First-principles data

HSE06 ΔSCF on r2SCAN+rVV10 geometries run on pristine surface of amorphous InGaZnO4, C atom (bonded to 3 H and Ga, and to Zn of the surface) of intact adsorbed GaMe3, areal coverage of 0.86 per square nanometer (remark: not checked against measurements; one small patch, and a learned potential made the glass; at best metastable, as a reacted form is lower) finished: core-level C 1s binding-energy shift (relative to C bonded to 3 H and Ga in gaseous GaMe3) = 0.02 eV